Simulation summary

transition-state theory on rev-vdW-DF2//r2SCAN+rVV10 run on amorphous MoO3 surface bearing 4.1 OH groups per square nanometer, a model of the native oxide on Mo metal, reaction O-H* + Ru(EtCp)(NC4H4) → O-Ru(EtCp)* + pyrrole (Ru(EtCp)(NC4H4) = (ethylcyclopentadienyl)(pyrrolyl)ruthenium), 1.46 nm² surface unit cell, gas-phase pressure of 10 Pa (remark: this method missed its lab check on sticking probabilities; an upper limit; from a constrained structure, not a true saddle; one patch of a glass that a learned potential made; with estimated vibrations) finished: activation energy of the reaction from the adsorbed state, from the local Arrhenius slope at 250 °C = 0.55 eV, log10 of the forward rate constant from the adsorbed state (s⁻¹) at 250 °C = 7.3, log10 γ (γ = reaction probability per collision) at 250 °C = -0.1
PBEsol run on monoclinic ZrO2, space group P21/c, doped with calcium (3.12% of cation sites) and containing 1.56% compensating oxygen vacancies, film constrained in plane to the (001) net of the polar phase, biaxially strained by -2%, own lowest-energy orientation, alloy modeled by one Zr31CaO63 SQS (remark: not checked against measurements) finished: direction-averaged clamped-strain static permittivity = 19.4, strain-clamped static relative permittivity normal to the film, longest cell axis out of plane and unique twofold axis in plane = 16.5, average ion-clamped dielectric constant ε∞ = 5.26, smallest principal value of εr^S (static) = 16.2, intermediate principal low-frequency dielectric constant at constant strain, ionic plus electronic = 20.4, largest principal static dielectric constant at fixed strain = 21.4
DD-PBE0 on HSE06 geometries run on alpha-quartz silicon dioxide, gold on the silicon site, charge 0, spin 1/2, about C1 symmetry, nucleus: O with 1 Si at 1.65 Å and 1 Au at 1.88 Å, with the most spin (remark: the sign means little, as η is near 1) finished: ¹⁷O NQCC = -8.75 MHz
PBEsol run on lanthanum-doped wurtzite AlN (16.7% of cation sites) with dopants filling consecutive basal planes in turn, Al40La8N48 supercell, cell shape and volume relaxed to zero stress (remark: the same calculation in r2SCAN+rVV10 missed its lab check) finished: kt² = 6.8 %
RPBE//rev-vdW-DF2 run on the reaction CH3OH* → CH3O* + H* on Si-terminated Mo3Si(110) finished: intrinsic activation energy of the surface step, from the adsorbed reactant = 0.83 eV, transition-state energy referenced to the vapour-phase reactant = 0.68 eV
r2SCAN+rVV10 run on bare Mo(110), reaction MoCl4* → MoCl3* + Cl* (further dissociation; following MoCl5 → MoCl4* + Cl*; the grafted Mo is bonded to four Mo of the surface), 1.12 nm² cell (remark: not checked against measurements; other bonds change too) finished: ΔE‡_rev = 0.73 eV
DD-r2SCAN run on IGZO (P2/m, no. 10), tungsten on the indium site, ordered-cation cell, In site, coordination number 6 (O), d_avg = 2.19 Å, M = 1 μB (q = +2), M = 2 μB (q = +1) (remark: such barriers missed their lab check, and real ones can be far lower) finished: classical barrier for electron capture at charge state +2 (configuration-coordinate diagram) = 0.00 eV, electron capture barrier from Marcus theory (initial charge state +2) = 0.00 eV, Marcus hole-capture barrier, q = +1 = 1.03 eV
PBE0-D3(BJ) run on gaseous WCl5(NHMe) finished: shortest W-Cl distance, centre to ligand = 2.288 Å, longest W–Cl distance from central atom to ligand = 2.311 Å, interatomic distance between the central tungsten atom and the nitrogen atom of the ligand = 1.933 Å, q_IAO of the central W = 1.41 e, atoms-in-molecules (AIM) charge of the central W atom = 2.63 e
transition-state theory on optB88-vdW//r2SCAN+rVV10 run on bare ruthenium(0001), HfI4 adsorbed on a full inhibitor layer of butanethiol (bound by BuSH → C4H9S* + ½ H2; 5.7 per nm²), slab cell with a surface area of 1.57 nm² (remark: not checked against measurements; with estimated vibrations) finished: log10 of the molecular desorption rate constant in s⁻¹ at 150 °C = 11.9, log10 of the molecular desorption rate constant in s⁻¹ at 250 °C = 13.0
PBEsol on HSE06 geometries run on silicon, vacancy–germanium defect pair (V_Si–Ge_Si), charge +1, spin 1/2, about Cs symmetry, nucleus: Si with 4 Si at 2.36 Å, 5.92 Å from the atom with the most spin (remark: sensitive to the k-mesh) finished: atomic spin population (Voronoi partitioning) = 0.017 electrons
r2SCAN+rVV10 run on unsupported (100) thin film of polar orthorhombic HfO2 (space group Pmn21) with a thickness of 7 metal-atom layers, hkl relative to a 3.4 Å × 5.1 Å × 3.8 Å cell, unpassivated (remark: not checked against measurements; it may have no barrier to the lower form; only metastable; the k-mesh can miss a band edge) finished: ionization energy averaged over both surfaces = 5.59 eV, E_vac − E_CBM averaged over both faces = 1.99 eV, calculated energy gap (counting any surface states) = 3.6 eV
r2SCAN on r2SCAN+rVV10 geometries run on hydrogenated amorphous carbon (a-C:H) with 36% H (modelled as C96H54), reaction C=C + H2O → C(OH)-CH of one molecule with one C=C bond, at one 1.34 Å bond picked for a low transition state, with the attacked C bonded to 3 C, and the double bond's other C to 1 H and 2 C at angles of 116° and 128° to the bond (remark: barely checked against measurements; the glass is a bond-switching model; probably about 0.2 eV too low, to judge by coupled cluster on molecules) finished: reaction barrier measured from the free molecule and the empty glass = 1.65 eV, barrier height from the molecule's lowest-energy configuration adjacent to the bond = 1.82 eV
PBEsol run on alpha-LuAlB4, at the r2SCAN equilibrium geometry, lattice constants ordered c < a < b finished: areal ballistic conductance for transport normal to the (111) plane = 0.404 ×10¹⁵ S/m²
HSE06 ΔSCF on r2SCAN+rVV10 geometries run on pristine anatase TiO2(101), O atom (in C5HF6O2; bonded to C, and to Ti of the surface; one of 2 alike) of reacted hexafluoroacetylacetone (enol) (split into C5HF6O2 (on Ti) and H (on O)), θ = 0.86 nm⁻² (remark: not checked against measurements; other products may be lower) finished: core-level O 1s binding-energy shift (relative to O bonded to C in gaseous Hhfac) = -1.57 eV
r2SCAN+rVV10 run on amorphous SiCN:H dielectric whose H atomic fraction is 39% (represented by Si36N22C28H54), reaction Si-CH3 + HF → Si-F + CH4 of one molecule with one Si-CH3 bond, one site picked for a low-lying TS, d(Si–C) = 1.86 Å, attacked Si bound to 2 N + 2 C, leaving C to 3 H + 1 Si, ∠Si–C–X = 110°, 111°, 112° (remark: not checked against measurements; the glass is a bond-switching model) finished: insertion energy of the intact molecule from the gas phase to a site beside the bond in the empty glass = -0.33 eV
r2SCAN run on zinc-blende SiGe, hydrogen in an interstitial position, alloy with ordered site occupancy, spin-only moment 1 μ_B at charge state 0, 0 μ_B at charge state -1 (remark: one charge is never the lowest (negative U); depends on the cell's size) finished: configuration-coordinate difference ΔQ between the q = 0 and q = -1 equilibrium geometries = 1.39 amu^½ Å, max. atomic displacement, 0/-1 = 0.12 Å